{"formula": "Si:ZrO2, monoclinic P21/c, with Si on 6.25% of cation sites and uncompensated V_O on 1.56% of O sites", "case": "stress-free, one quasi-random Zr30Si2O63 cell", "xc": "r2SCAN+rVV10", "effective coordination number of Si": 3.5, "mean bond length of Si [Å]": 1.701, "effective coordination number of Zr": 6.5, "mean bond length of Zr [Å]": 2.132, "effective coordination number of O": 3.1, "mean bond length of O [Å]": 2.087}
{"formula": "Si-doped orthorhombic Pbcn HfO2 with 6.25% of cation sites doped", "case": "clamped to the polar phase's (111) plane at +1% biaxial strain, in its own lowest orientation, one quasi-random Hf30Si2O64 cell", "xc": "r2SCAN+rVV10", "effective coordination number of Si": 5.4, "mean bond length of Si [Å]": 1.792, "effective coordination number of Hf": 5.8, "mean bond length of Hf [Å]": 2.086, "effective coordination number of O": 2.8, "mean bond length of O [Å]": 2.052}
{"formula": "Si-substituted Pca2₁ ZrO2, 6.25% of cation sites", "case": "clamped to the polar phase's (001) plane at -2% biaxial strain, in its own lowest orientation, one quasi-random Zr30Si2O64 cell", "xc": "r2SCAN+rVV10", "effective coordination number of Si": 4.9, "mean bond length of Si [Å]": 1.765, "effective coordination number of Zr": 6.6, "mean bond length of Zr [Å]": 2.125, "effective coordination number of O": 3.1, "mean bond length of O [Å]": 2.080}
{"formula": "Si:Hf0.5Zr0.5O2, monoclinic P21/c, with Si on 3.12% of cation sites and uncompensated V_O on 3.12% of O sites", "case": "stress-free, one quasi-random Zr16Hf15SiO62 cell", "xc": "r2SCAN+rVV10", "effective coordination number of Si": 3.0, "mean bond length of Si [Å]": 1.712, "effective coordination number of Hf": 6.7, "mean bond length of Hf [Å]": 2.125, "effective coordination number of Zr": 6.4, "mean bond length of Zr [Å]": 2.135}
{"formula": "Si-doped polar orthorhombic (Pca2_1) ZrO2 with Si on 6.25% of the cation sites and uncompensated vacancies on 3.12% of the O sites", "case": "stress-free, one quasi-random Zr30Si2O62 cell", "xc": "r2SCAN+rVV10", "effective coordination number of Si": 4.4, "mean bond length of Si [Å]": 1.741, "effective coordination number of Zr": 6.4, "mean bond length of Zr [Å]": 2.137, "effective coordination number of O": 3.1, "mean bond length of O [Å]": 2.093}
{"formula": "Si:HfO2, monoclinic P21/c, with Si on 3.12% of cation sites and uncompensated V_O on 1.56% of O sites", "case": "stress-free, one quasi-random Hf31SiO63 cell", "xc": "r2SCAN+rVV10", "effective coordination number of Si": 3.0, "mean bond length of Si [Å]": 1.721, "effective coordination number of Hf": 6.6, "mean bond length of Hf [Å]": 2.121, "effective coordination number of O": 3.3, "mean bond length of O [Å]": 2.108}
{"formula": "a (101) superlattice of rutile TiO2 and SiO2", "case": "2 and 2 cation planes in turn, stress-free, space group P21/c", "xc": "r2SCAN+rVV10", "remark": "not checked against measurements", "effective coordination number of Si": 5.8, "largest displacement of Si from its ideal site [Å]": 0.09, "largest displacement of O from its ideal site [Å]": 0.23}
{"formula": "tetragonal (P42/nmc) Hf0.5Zr0.5O2 with Si on 18.8% of the cation sites", "case": "stress-free, one quasi-random Hf13Zr13Si6O64 cell", "xc": "r2SCAN+rVV10", "remark": "the tetragonal cell is distorted, and is tetragonal only on average", "effective coordination number of Si": 4.1, "mean bond length of Si [Å]": 1.681, "effective coordination number of Hf": 6.3, "mean bond length of Hf [Å]": 2.117, "effective coordination number of Zr": 6.2, "mean bond length of Zr [Å]": 2.120}
{"formula": "a (001) superlattice of rutile TiO2 and SiO2", "case": "2 and 1 cation planes in turn, stress-free, space group P21/c", "xc": "r2SCAN+rVV10", "remark": "not checked against measurements", "effective coordination number of Si": 6, "largest displacement of Si from its ideal site [Å]": 0.00, "largest displacement of O from its ideal site [Å]": 0.12}
{"formula": "rutile-structured TiO2 with Ti-site Si substitution (1 in 8 f.u.)", "case": "(101) film clamped to the lattice of SnO2, space group P1", "xc": "r2SCAN+rVV10", "remark": "not checked against measurements", "effective coordination number of Si": 5, "largest displacement of Si from its ideal site [Å]": 0.33, "largest displacement of O from its ideal site [Å]": 0.28}
{"formula": "polar orthorhombic (Pca21) Hf0.5Zr0.5O2 with Si on 3.12% of the cation sites and uncompensated vacancies on 1.56% of the O sites", "case": "stress-free, one quasi-random Zr16Hf15SiO63 cell", "xc": "r2SCAN+rVV10", "effective coordination number of Si": 2.9, "mean bond length of Si [Å]": 1.777, "effective coordination number of Hf": 6.7, "mean bond length of Hf [Å]": 2.127, "effective coordination number of Zr": 6.7, "mean bond length of Zr [Å]": 2.144}
{"formula": "Hf0.5Zr0.5O2 in the tetragonal P42/nmc phase with 6.25% silicon substitution on the cation sublattice", "case": "clamped to the polar phase's (001) plane at +2% biaxial strain, in its own lowest orientation, one quasi-random Hf15Zr15Si2O64 cell", "xc": "r2SCAN+rVV10", "remark": "the tetragonal cell is distorted, and is tetragonal only on average", "effective coordination number of Si": 4.0, "mean bond length of Si [Å]": 1.673, "effective coordination number of Hf": 6.0, "mean bond length of Hf [Å]": 2.115, "effective coordination number of Zr": 6.3, "mean bond length of Zr [Å]": 2.140}
{"formula": "TiO2/SiO2 superlattice (rutile phase, (001) stacking)", "case": "3 and 1 cation planes in turn, stress-free, space group Amm2", "xc": "r2SCAN+rVV10", "remark": "not checked against measurements", "effective coordination number of Si": 6, "largest displacement of Si from its ideal site [Å]": 0.00, "largest displacement of O from its ideal site [Å]": 0.13}
{"formula": "(Al, Si)-codoped Hf0.5Zr0.5O2 in the antipolar Pbca structure (12.5% and 6.25% cation substitution, respectively, with compensating vacancies at 3.12% of O sites)", "case": "stress-free, one quasi-random Hf13Zr13Al4Si2O62 cell", "xc": "r2SCAN+rVV10", "effective coordination number of Si": 4.4, "mean bond length of Si [Å]": 1.681, "effective coordination number of O": 2.9, "mean bond length of O [Å]": 2.037}
{"formula": "P21/c HfO2 containing clusters of neighboring substitutional Si atoms at an overall cation fraction of 12.5%", "case": "stress-free, Hf28Si4O64 cell", "xc": "r2SCAN+rVV10", "remark": "the monoclinic phase is strongly distorted", "effective coordination number of Si": 4.8, "mean bond length of Si [Å]": 1.746, "effective coordination number of Hf": 6.4, "mean bond length of Hf [Å]": 2.111, "effective coordination number of O": 2.9, "mean bond length of O [Å]": 2.034}
{"formula": "monoclinic ZrO2 (P21/c) alloyed with Si and Ti at 6.25% and 6.25% of the metal sites, respectively", "case": "stress-free, one quasi-random Zr28Si2Ti2O64 cell", "xc": "r2SCAN+rVV10", "remark": "the monoclinic phase is strongly distorted", "effective coordination number of Si": 4.4, "mean bond length of Si [Å]": 1.718, "effective coordination number of Zr": 6.4, "mean bond length of Zr [Å]": 2.127, "effective coordination number of Ti": 5.3, "mean bond length of Ti [Å]": 1.950}
{"formula": "Si-doped polar orthorhombic (Pca2_1) ZrO2 with Si on 3.12% of the cation sites and uncompensated vacancies on 3.12% of the O sites", "case": "stress-free, one quasi-random Zr31SiO62 cell", "xc": "r2SCAN+rVV10", "effective coordination number of Si": 5.5, "mean bond length of Si [Å]": 1.811, "effective coordination number of Zr": 6.4, "mean bond length of Zr [Å]": 2.141, "effective coordination number of O": 3.3, "mean bond length of O [Å]": 2.118}
{"formula": "monoclinic (P21/c) ZrO2 with Si on 18.8% of the cation sites", "case": "stress-free, one quasi-random Zr26Si6O64 cell", "xc": "r2SCAN+rVV10", "remark": "the monoclinic phase is strongly distorted; a more distorted form of the stress-free monoclinic phase is lower", "effective coordination number of Si": 4.8, "mean bond length of Si [Å]": 1.744, "effective coordination number of Zr": 6.2, "mean bond length of Zr [Å]": 2.117, "effective coordination number of O": 2.6, "mean bond length of O [Å]": 1.984}
{"formula": "Si-doped Pca21 ZrO2, 12.5% of cation sites, with (100)-layered dopants occupying adjacent cation planes in sequence", "case": "stress-free, Zr28Si4O64 cell", "xc": "r2SCAN+rVV10", "effective coordination number of Si": 5.1, "mean bond length of Si [Å]": 1.773, "effective coordination number of Zr": 6.5, "mean bond length of Zr [Å]": 2.136, "effective coordination number of O": 2.9, "mean bond length of O [Å]": 2.049}
{"formula": "anatase TiO2 with 1 Ti replaced by Si in a supercell of 8 formula units", "case": "(001) film at -2% biaxial strain, space group P-42m", "xc": "r2SCAN+rVV10", "remark": "not checked against measurements; its symmetry isn't settled", "effective coordination number of Si": 6, "largest displacement of Si from its ideal site [Å]": 0.00, "largest displacement of O from its ideal site [Å]": 0.22}
{"formula": "monoclinic (P21/c) Hf0.5Zr0.5O2 with Si on 6.25% of the cation sites", "case": "stress-free, one quasi-random Hf15Zr15Si2O64 cell", "xc": "r2SCAN+rVV10", "effective coordination number of Si": 4.4, "mean bond length of Si [Å]": 1.720, "effective coordination number of Hf": 6.5, "mean bond length of Hf [Å]": 2.116, "effective coordination number of Zr": 6.5, "mean bond length of Zr [Å]": 2.128}
{"formula": "Si/Sn co-doped tetragonal HfO2 (P42/nmc) with 3.12% Si and 3.12% Sn on the cation sites", "case": "stress-free, one quasi-random Hf30SiSnO64 cell", "xc": "r2SCAN+rVV10", "remark": "the tetragonal cell is distorted, and is tetragonal only on average", "effective coordination number of Si": 4.0, "mean bond length of Si [Å]": 1.664, "effective coordination number of Hf": 6.6, "mean bond length of Hf [Å]": 2.129, "effective coordination number of Sn": 5.8, "mean bond length of Sn [Å]": 2.070}
{"formula": "Si/Ti co-doped tetragonal HfO2 (P42/nmc) with 3.12% Si and 3.12% Ti on the cation sites", "case": "stress-free, one quasi-random Hf30SiTiO64 cell", "xc": "r2SCAN+rVV10", "remark": "the tetragonal cell is distorted, and is tetragonal only on average", "effective coordination number of Si": 4.0, "mean bond length of Si [Å]": 1.666, "effective coordination number of Hf": 6.5, "mean bond length of Hf [Å]": 2.126, "effective coordination number of Ti": 4.8, "mean bond length of Ti [Å]": 1.920}
{"formula": "Al,Si-codoped m-Hf0.5Zr0.5O2 (P21/c), 6.25% Al and 3.12% Si per cation site, compensating V_O on 1.56% of O sites", "case": "stress-free, one quasi-random Zr15Hf14Al2SiO63 cell", "xc": "r2SCAN+rVV10", "effective coordination number of Si": 4.0, "mean bond length of Si [Å]": 1.670, "effective coordination number of O": 3.1, "mean bond length of O [Å]": 2.077}
{"formula": "monoclinic (P21/c) HfO2 with Si on 9.38% of the cation sites", "case": "stress-free, one quasi-random Hf29Si3O64 cell", "xc": "r2SCAN+rVV10", "remark": "the monoclinic phase is strongly distorted", "effective coordination number of Si": 4.6, "mean bond length of Si [Å]": 1.740, "effective coordination number of Hf": 6.3, "mean bond length of Hf [Å]": 2.107, "effective coordination number of O": 2.9, "mean bond length of O [Å]": 2.042}